r2SCAN run on CoPt₅Ni₆(001) (#71), slab thickness = 11.2 Å finished: E_vac − EF = 5.20 eV
r2SCAN run on Hf₂Zr₄Sn₂Ge (#38) finished: crystal density = 8.769 g/cm3, ⟨dNN⟩ = 2.858 angstrom, cell parameter a = 3.855 angstrom, b-axis length = 13.23 angstrom, c = 7.660 angstrom, average distance from Hf to its 11 nearest neighbors = 3.111 angstrom
MACE-MPA-0 (machine-learned potential) run on LaSc2Al3 (P4/mmm), (110) surface, 7.3 Å film finished: surface energy = 1.05 J m-2
r2SCAN+SOC run on Cu₄Sn₃Pb₅ (#215) (remark: doubtful) finished: electronic density of states near the Fermi level (within about 0.4 eV) = 0.535 states/eV per atom, alloy formation enthalpy from the Fm-3m parent compounds CuSn₂ and CuPb₂ = 22.93 meV per atom
LDA run on ordered Ba₀.₂₅Sr₀.₇₅O (#65), Pb dopant on a Ba site, on 1 of 4 sublattice sites finished: calculated widest band gap in the vicinity of the Fermi level = 2.408 eV, calculated energy of the lowest unoccupied state relative to the highest occupied state = 2.408 eV
r2SCAN run on CaRhCu₄ (#216), neutral missing Ca atom, 24-site supercell, all Δμ = 0 relative to the elemental phases finished: energy of formation = 3.03 eV
HSE12 run on K₂H₂Co₃V₂O₁₀ (#12), N dopant on an O site (site 4 of 4), on 1 of 20 sublattice sites finished: electronic density of states near the Fermi level (within about 0.4 eV) = 0.000 states/eV per atom, total spin moment per cell = 19 Bohr magnetons, maximum local spin moment = 3.175 Bohr magnetons
r2SCAN run on MnFe₃(110) (#123), slab thickness = 5.9 Å finished: electronic density of states near the Fermi level (within about 0.2 eV) = 0.906 states/eV per atom, spin polarization near the Fermi level = -53.93 %, maximum local spin moment = 3.336 Bohr magnetons